Calculated properties

reaction Mo(C6H6)2* + O* → Mo(C6H6)* + cyclo[CH(O)CHCHCHCHCH]* on Mo(110) by optB88-vdW//rev-vdW-DF2 (remark: the same calculation in rev-vdW-DF2 missed its lab check; the path may rise further; only an estimate, as no saddle converged) → activation barrier from the separately adsorbed reactants 1.23 eV
SiFI₃ adsorbed on Si-terminated TiSi₂(111) (Strukturbericht C54) by optB88-vdW//rev-vdW-DF2 (remark: the same calculation in rev-vdW-DF2 missed its lab check) → adsorption energy (negative if bound) -0.75 eV, formation energy (against HF(g), SiH4(g), HI(g) and H2(g)) -4.02 eV
interstitial O in an amorphous HfO₂ stack with W(110) electrodes on both sides and 6.2 extra O per nm², depth in electrode 3.4 Å (from interface 1), sheet density 8.8×10¹³ cm⁻² by LAK (remark: one site in one model; includes a wider rearrangement of the stack; only its sign was checked against measurements) → shift of the electron barrier (positive if the effective work function rises) -0.03 eV
methylated amorphous SiO₂ as a model for SiOCH, with 2.8 Si–CH₃ nm⁻² and 1.4 OH nm⁻², RuO4 adsorbed on a full inhibitor layer of (dimethylamino)dimethyl(octyl)silane (bound by SiMe2(nOct)(NMe2) + H* → SiC10H23* + C2H7N; 0.7 per nm²), surface cell area 1.45 nm² by transition-state theory on rev-vdW-DF2//r2SCAN+rVV10 (remark: not checked against measurements; one patch of a glass that a learned potential made; the slab may have a lower form; with estimated vibrations) → log10 of the rate constant of molecular desorption in s⁻¹ (150 °C) 12.7
sixth transition state in the aqueous cleavage of the Si-N bond of Si(NH2)3-N(CH3)2 (a cluster model of SiCN) by water (helped by H3PO4), 3 further explicit waters, etchant at 1 mol/L, associative path; at this point: Si-N breaks by B3LYP-D4/C-PCM → Si-N distance (bond to the leaving group) 3.069 Å, magnitude of the imaginary frequency 65 cm-1
single copper solute atom on a substitutional site 4.6 Å below the (110) surface of niobium by BEEF-vdW on rescaled rev-vdW-DF2 geometries (remark: the same calculation in rev-vdW-DF2 missed its lab check on pure metals) → substitution energy (Cu taken from solid Cu, Nb returned to solid Nb) 0.43 eV
perovskite modification of BaTiO₃, (001) film at +3% biaxial strain, space group Amm2, pseudocubic axes a ≤ b, single domain at 0 K and fixed strain by r2SCAN+rVV10 with PBEsol's Born charges and ε∞ (remark: this method missed its lab check; the cell is polar, so this may be a frozen ferroelectric's response) → permittivity between fields of ±1 MV/cm (normal to the film) 70.6, polarization induced by 1 MV/cm (normal to the film) 6.16 μC/cm², energy density stored at 1 MV/cm (normal to the film) 3.01 J/cm³
zinc-blende GaAs (F-43m), As on Ga's site next to O on As's site, charge +1, atom: O with 3 Ga at 1.99 to 2.00 Å, part of the defect by HSE06 ΔSCF on r2SCAN geometries (remark: such values missed their lab check; one k-point can split like atoms by about 0.3 eV) → core-level O 1s binding-energy shift (relative to O on As's site at charge +1) -0.17 eV